1. hydrogenated amorphous silicon carbonitride (a-SiCN:H, 21 at.% H, Si46N32C26H28 cell), reaction Si-H + H2 → Si-H + H2 of one molecule with one Si-H bond, reaction at Si having 1 Si–H, 2 Si–N and 1 Si–C bonds, cleaving a representative 1.49 Å bond to H that is coordinated to 1 Si: r2SCAN on r2SCAN+rVV10 geometries (remark: not checked against measurements; the glass is a bond-switching model; this glass's gap and easiest reactions may be those of defects) energy of the unreacted molecule adjacent to the bond vs. the isolated molecule and guest-free glass -0.05 eV
2. borophosphosilicate glass with three B and two P to 14 Si (modelled as Si28B6P4O75), reaction Si-O + H2S → Si-SH + H-O of one molecule with one Si-O bond, at one 1.61 Å bond picked as typical, with the attacked Si bonded to 4 O, and the leaving O to 2 Si at an angle of 150° to the bond: rev-vdW-DF2 on r2SCAN+rVV10 geometries (remark: not checked against measurements; the glass is a bond-switching model) energy of the unreacted molecule adjacent to the bond vs. the isolated molecule and guest-free glass -0.29 eV
3. a-SiOCN (11 at.% H, Si40O40N18C10H14 supercell), reaction Si-C + H2S → Si-SH + H-C of one molecule with one Si-C bond, at a representative 1.88 Å bond, Si site with 2 O, 1 N and 1 C, departing C bonded to 4 Si at 105°, 111° and 122° to the bond: PBE0-D3(BJ) on r2SCAN+rVV10 geometries (remark: not checked against measurements; the glass is a bond-switching model) energy of the unreacted molecule adjacent to the bond vs. the isolated molecule and guest-free glass -0.47 eV
4. non-crystalline In2O3, reaction In-O + H2 → In-H + H-O of one molecule with one In-O bond, one typical reaction site, bond length 2.24 Å, first shell of the attacked In: 6 O, of the leaving O: 4 In at 97°, 99° and 111° to the bond: rev-vdW-DF2 on r2SCAN+rVV10 geometries (remark: not checked against measurements; a learned potential made the glass; the search is unsure in glasses with a metal) energy of the unreacted molecule adjacent to the bond vs. the isolated molecule and guest-free glass 1.41 eV
5. non-crystalline As2Se3, reaction As-Se + H2 → As-H + H-Se of one molecule with one As-Se bond, single typical site: bond length 2.42 Å, As under attack with 3 Se neighbors, departing Se with 2 As neighbors and a bond angle of 91°: r2SCAN+rVV10 (remark: not checked against measurements; a learned potential made the glass) energy of the unreacted molecule adjacent to the bond vs. the isolated molecule and guest-free glass 0.07 eV
6. Si-rich a-SiN:H with 13 at.% H (Si52N56H16 model), reaction Si-N + HCl → Si-Cl + H-N of one molecule with one Si-N bond, one representative bond, d(Si–N) = 1.71 Å, forming ∠Si–N–Si = 105° and 117°, attacked Si bound to 4 N, leaving N to 3 Si: PBE0-D3(BJ) on r2SCAN+rVV10 geometries (remark: not checked against measurements; the glass is a bond-switching model) energy of the unreacted molecule adjacent to the bond vs. the isolated molecule and guest-free glass -0.21 eV
7. amorphous GeSe2, reaction Ge-Se + H2S → Ge-SH + H-Se of one molecule with one Ge-Se bond, at one 2.4 Å bond picked for a low transition state, with the attacked Ge bonded to 4 Se, and the leaving Se to 2 Ge at an angle of 81° to the bond: PBE0-D3(BJ) on r2SCAN+rVV10 geometries (remark: not checked against measurements; a learned potential made the glass) energy of the unreacted molecule adjacent to the bond vs. the isolated molecule and guest-free glass -0.51 eV
8. non-crystalline SiOₓ of composition x = 1.5 (Si44O66 cell), reaction Si-O + HCl → Si-Cl + H-O of one molecule with one Si-O bond, site selected for a low-lying product state, Si–O distance 1.63 Å, first shell of 4 O for the attacked Si and 2 Si for the leaving O, Si–O–Si = 153°: r2SCAN+rVV10 (remark: not checked against measurements; the glass is a bond-switching model) energy of the unreacted molecule adjacent to the bond vs. the isolated molecule and guest-free glass -0.10 eV
9. non-crystalline La2Si2O7, reaction Si-O + HBr → Si-Br + H-O of one molecule with one Si-O bond, single typical site: bond length 1.66 Å, Si under attack with 4 O neighbors, departing O with 2 Si neighbors and a bond angle of 118°: rev-vdW-DF2 on r2SCAN+rVV10 geometries (remark: not checked against measurements; a learned potential made the glass; other bonds change too; the search is unsure in glasses with a metal) energy of the unreacted molecule adjacent to the bond vs. the isolated molecule and guest-free glass 2.02 eV
10. amorphous SiOₓ with x = 1.75 (modelled as Si40O70), reaction Si-O + HBr → Si-Br + H-O of one molecule with one Si-O bond, at one 1.65 Å bond picked for a low transition state, with the attacked Si bonded to 3 O and 1 Si, and the leaving O to 2 Si at an angle of 135° to the bond: rev-vdW-DF2 on r2SCAN+rVV10 geometries (remark: not checked against measurements; the glass is a bond-switching model) energy of the unreacted molecule adjacent to the bond vs. the isolated molecule and guest-free glass -0.07 eV
11. non-crystalline HfSiO4, reaction Si-O + NH3 → Si-NH2 + H-O of one molecule with one Si-O bond, single representative site, bond length 1.59 Å, bond angle 157° at the leaving O, nearest neighbors 4 O for the attacked Si and 1 Si and 1 Hf for the leaving O: PBE0-D3(BJ) on r2SCAN+rVV10 geometries (remark: not checked against measurements; a learned potential made the glass; other bonds change too; the search is unsure in glasses with a metal) energy of the unreacted molecule adjacent to the bond vs. the isolated molecule and guest-free glass -1.76 eV
12. a-SiOC (9 at.% C, H-free, Si42C10O64 supercell), reaction Si-O + HBr → Si-Br + H-O of one molecule with one Si-O bond, single typical site: bond length 1.63 Å, Si under attack with 4 O neighbors, departing O with 2 Si neighbors and a bond angle of 134°: PBE0-D3(BJ) on r2SCAN+rVV10 geometries (remark: not checked against measurements; the glass is a bond-switching model) energy of the unreacted molecule adjacent to the bond vs. the isolated molecule and guest-free glass -0.44 eV
13. low-k organosilicate glass (SiCOH) with a 1:3 CH3:Si ratio (Si30C10O55H30 supercell), reaction Si-CH3 + H2S → Si-SH + CH4 of one molecule with one Si-CH3 bond, a single typical 1.84 Å bond between the attacked Si (bound to 3 O, 1 C) and the leaving C (bound to 3 H, 1 Si, angles to the bond 110°, 111°, 111°): r2SCAN on r2SCAN+rVV10 geometries (remark: not checked against measurements; the glass is a bond-switching model) energy of the unreacted molecule adjacent to the bond vs. the isolated molecule and guest-free glass -0.11 eV
14. non-crystalline ZrSiO4, reaction Si-O + H2 → Si-H + H-O of one molecule with one Si-O bond, one 1.67 Å bond screened for low product energy, nearest neighbours 4 O for the attacked Si and 1 Si plus 2 Zr for the leaving O, whose remaining bonds lie 98° and 105° from this one: r2SCAN+rVV10 (remark: not checked against measurements; a learned potential made the glass; the search is unsure in glasses with a metal) energy of the unreacted molecule adjacent to the bond vs. the isolated molecule and guest-free glass -0.09 eV
15. non-crystalline Hf2Si2O5N2, reaction Si-N + HBr → Si-Br + H-N of one molecule with one Si-N bond, at one 1.78 Å bond picked for a low product and as typical, with the attacked Si bonded to 3 O and 1 N, and the leaving N to 3 Si at angles of 116° and 120° to the bond: r2SCAN on r2SCAN+rVV10 geometries (remark: not checked against measurements; a learned potential made the glass; other bonds change too; the search is unsure in glasses with a metal) energy of the unreacted molecule adjacent to the bond vs. the isolated molecule and guest-free glass 2.93 eV
16. non-crystalline GeS2, reaction S-S + H2O → S-OH + H-S of one molecule with one S-S bond, d(S–S) = 2.05 Å for a single typical bond, attacked S: 1 S, 1 Ge, leaving S: 1 S, 1 Ge, 101° to the bond: r2SCAN+rVV10 (remark: not checked against measurements; a learned potential made the glass) energy of the unreacted molecule adjacent to the bond vs. the isolated molecule and guest-free glass -0.38 eV
17. non-crystalline Ga2O3, reaction Ga-O + HF → Ga-F + H-O of one molecule with one Ga-O bond, one bond chosen for a low-lying TS, d(Ga–O) = 1.84 Å, ∠Ga–O–Ga = 94° and 118° from this bond, 4 O on the attacked Ga, 3 Ga on the leaving O: r2SCAN on r2SCAN+rVV10 geometries (remark: not checked against measurements; a learned potential made the glass; the search is unsure in glasses with a metal) energy of the unreacted molecule adjacent to the bond vs. the isolated molecule and guest-free glass -0.31 eV
18. non-crystalline Y2O3, reaction Y-O + NH3 → Y-NH2 + H-O of one molecule with one Y-O bond, one typical reaction site, bond length 2.16 Å, first shell of the attacked Y: 6 O, of the leaving O: 4 Y at 87°, 100° and 105° to the bond: r2SCAN on r2SCAN+rVV10 geometries (remark: not checked against measurements; a learned potential made the glass; other bonds change too; the search is unsure in glasses with a metal; includes a lasting rearrangement of the glass) energy of the unreacted molecule adjacent to the bond vs. the isolated molecule and guest-free glass 1.84 eV
19. non-crystalline MgSiO3, reaction Si-O + H2 → Si-H + H-O of one molecule with one Si-O bond, one typical bond, r(Si–O) = 1.68 Å, CN(attacked Si) = 4 O, CN(leaving O) = 2 Si + 1 Mg, θ at O = 90°, 154° relative to the bond: r2SCAN on r2SCAN+rVV10 geometries (remark: not checked against measurements; a learned potential made the glass; the search is unsure in glasses with a metal) energy of the unreacted molecule adjacent to the bond vs. the isolated molecule and guest-free glass 0.03 eV
20. porous OSG low-k dielectric (SiCOH) with Si:CH3 = 3:2 (represented by Si27C18O45H54), reaction Si-CH3 + CH3OH → Si-OCH3 + CH4 of one molecule with one Si-CH3 bond, a single typical 1.83 Å bond between the attacked Si (bound to 3 O, 1 C) and the leaving C (bound to 3 H, 1 Si, angles to the bond 110°, 110°, 112°): r2SCAN on r2SCAN+rVV10 geometries (remark: not checked against measurements; the glass is a bond-switching model) energy of the unreacted molecule adjacent to the bond vs. the isolated molecule and guest-free glass -0.30 eV
21. amorphous Zn2SiO4, reaction Si-O + NH3 → Si-NH2 + H-O of one molecule with one Si-O bond, at one 1.6 Å bond picked for a low transition state, with the attacked Si bonded to 4 O, and the leaving O to 1 Si and 1 Zn at an angle of 109° to the bond: PBE0-D3(BJ) on r2SCAN+rVV10 geometries (remark: not checked against measurements; a learned potential made the glass; other bonds change too; the search is unsure in glasses with a metal; includes a lasting rearrangement of the glass) energy of the unreacted molecule adjacent to the bond vs. the isolated molecule and guest-free glass -0.85 eV
22. BSG dielectric containing four boron atoms per 15 silicon atoms (represented by Si30B8O72), reaction B-O + H2 → B-H + H-O of one molecule with one B-O bond, single representative site, bond length 1.36 Å, bond angle 149° at the leaving O, nearest neighbors 3 O for the attacked B and 1 B and 1 Si for the leaving O: rev-vdW-DF2 on r2SCAN+rVV10 geometries (remark: not checked against measurements; the glass is a bond-switching model) energy of the unreacted molecule adjacent to the bond vs. the isolated molecule and guest-free glass -0.09 eV
23. non-crystalline WO3, reaction W-O + HCl → W-Cl + H-O of one molecule with one W-O bond, single typical site: bond length 1.81 Å, W under attack with 4 O neighbors, departing O with 2 W neighbors and a bond angle of 124°: r2SCAN+rVV10 (remark: not checked against measurements; a learned potential made the glass; its cells are open ones, with large voids; the search is unsure in glasses with a metal) energy of the unreacted molecule adjacent to the bond vs. the isolated molecule and guest-free glass -0.53 eV
24. SiO2 (amorphous, Si:OH = 6:1, model formula Si36O75H6), reaction Si-OH + HBr → Si-Br + H2O of one molecule with one Si-OH bond, attack at Si in 4-fold O coordination, leaving O attached to 1 H and 1 Si with a bond angle of 124°, at one 1.62 Å bond selected for a low-energy TS: r2SCAN+rVV10 (remark: not checked against measurements; the glass is a bond-switching model) energy of the unreacted molecule adjacent to the bond vs. the isolated molecule and guest-free glass -0.09 eV
25. amorphous Nb2O5, reaction Nb-O + HF → Nb-F + H-O of one molecule with one Nb-O bond, at one 2 Å bond picked as typical, with the attacked Nb bonded to 6 O, and the leaving O to 2 Nb at an angle of 163° to the bond: rev-vdW-DF2 on r2SCAN+rVV10 geometries (remark: not checked against measurements; a learned potential made the glass; other bonds change too; the search is unsure in glasses with a metal) energy of the unreacted molecule adjacent to the bond vs. the isolated molecule and guest-free glass -0.74 eV
26. silicon (amorphous, hydrogenated, 10 at.% H, cell formula H12Si108), reaction Si-H + NH3 → Si-NH2 + H2 of one molecule with one Si-H bond, one bond of length 1.51 Å picked for a low product, attacked Si linked to 1 H and 3 Si, leaving H linked to 1 Si: rev-vdW-DF2 on r2SCAN+rVV10 geometries (remark: not checked against measurements; a learned potential made the glass; some cells of the glass have a lower form) energy of the unreacted molecule adjacent to the bond vs. the isolated molecule and guest-free glass 0.05 eV
27. non-crystalline CaMgSi2O6, reaction Ca-O + NH3 → Ca-NH2 + H-O of one molecule with one Ca-O bond, typical site, 2.36 Å Ca–O bond between the attacked Ca (bonded to 6 O) and the leaving O (bonded to 1 Si, 1 Mg and 1 Ca, at 104° and 129° to the bond): r2SCAN on r2SCAN+rVV10 geometries (remark: not checked against measurements; a learned potential made the glass; other bonds change too; the search is unsure in glasses with a metal) energy of the unreacted molecule adjacent to the bond vs. the isolated molecule and guest-free glass -0.20 eV
28. non-crystalline Y2Si2O7, reaction Si-O + NH3 → Si-NH2 + H-O of one molecule with one Si-O bond, one scissile bond (1.61 Å, chosen for a low TS), attacked Si center bound to 4 O, leaving-group O to 1 Si and 2 Y at 88° and 141° to the scissile bond: rev-vdW-DF2 on r2SCAN+rVV10 geometries (remark: not checked against measurements; a learned potential made the glass; other bonds change too; the search is unsure in glasses with a metal) energy of the unreacted molecule adjacent to the bond vs. the isolated molecule and guest-free glass -0.60 eV
29. hydrogenated amorphous carbon (a-C:H) with 36% H (modelled as C96H54), reaction C=C + HCl → C(Cl)-CH of one molecule with one C=C bond, at one 1.34 Å bond picked for a low transition state, with the attacked C bonded to 3 C, and the double bond's other C to 1 H and 2 C at angles of 119° and 126° to the bond: r2SCAN+rVV10 (remark: not checked against measurements; the glass is a bond-switching model) energy of the unreacted molecule adjacent to the bond vs. the isolated molecule and guest-free glass -0.25 eV
30. non-crystalline Si4O5N2, reaction Si-O + HCl → Si-Cl + H-O of one molecule with one Si-O bond, representative scissile bond of 1.62 Å, attacked Si center bearing 3 O and 1 N, departing O 2-fold coordinated by Si with a bond angle of 124°: rev-vdW-DF2 on r2SCAN+rVV10 geometries (remark: not checked against measurements; a learned potential made the glass) energy of the unreacted molecule adjacent to the bond vs. the isolated molecule and guest-free glass -0.01 eV
31. non-crystalline SiC hydrogenated to 42 at.% H (cell formula Si40C44H60), reaction Si-H + H2S → Si-SH + H2 of one molecule with one Si-H bond, for a single site chosen for its low-energy transition state, bond length 1.5 Å, the Si under attack bound to 1 H and 3 C and the departing H to 1 Si: rev-vdW-DF2 on r2SCAN+rVV10 geometries (remark: not checked against measurements; the glass is a bond-switching model) energy of the unreacted molecule adjacent to the bond vs. the isolated molecule and guest-free glass 0.01 eV
32. non-crystalline SnO2, reaction Sn-O + NH3 → Sn-NH2 + H-O of one molecule with one Sn-O bond, one representative bond, d(Sn–O) = 2.06 Å, forming ∠Sn–O–Sn = 119° and 131°, attacked Sn bound to 5 O, leaving O to 3 Sn: r2SCAN on r2SCAN+rVV10 geometries (remark: not checked against measurements; a learned potential made the glass; other bonds change too; the search is unsure in glasses with a metal) energy of the unreacted molecule adjacent to the bond vs. the isolated molecule and guest-free glass 2.26 eV